DFT results

| Crystal | Case | Theory | Remark | Result |
|---|---|---|---|---|
| amorphous MoO3 slab with a surface OH density of 4.1 per nm², modeling the native oxide on molybdenum | reaction [C4H9O3P]H* + MoO2Cl2 → [C4H9O3P]MoO2Cl* + HCl at a full inhibitor layer of butylphosphonic acid (bound by BuPO3H2 + OH* → PC4H10O3* + H2O; 3.4 per nm²), less one molecule per cell,, 1.46 nm² surface unit cell, gas-phase pressure of 10 Pa | transition-state theory on r2SCAN+rVV10 | not checked against measurements; a structure isn't fully relaxed; from a constrained structure, not a true saddle; one patch of a glass that a learned potential made; the reference layer relaxed to a lower form; with estimated vibrations | log10(r_net / s⁻¹) per site at 250 °C, competing reactions neglected -0.7; log10(r_net / s⁻¹) per site at 400 °C, competing reactions neglected -0.8; log10(r_net / s⁻¹) per site at 550 °C, competing reactions neglected -0.8 |
| gas-phase ion-pair formation e⁻ + SiF2(NHMe) → SiF2⁻ + NHMe⁺ (rearranged) + e⁻ | - | PBE0-D3(BJ)//ωB97X-D3(BJ) | not checked against measurements | Eth (thermochemical, 0 K) 8.00 eV |